At the DFT (r2SCAN) level, a neutral silver-site vacancy in Ag2CdSnS2Se2 (space group C2, No. 5) (32-atom cell, from the pure elements) shows a ΔEf of 1.0 eV.

At the DFT (LDA) level, Cr3N2(0001) surface (space group R-3c, No. 167) (4.7 Å film) shows a near-Fermi-level density of states (DOS, window half-width ≈ 0.2 eV) of 0.783 states/eV per atom.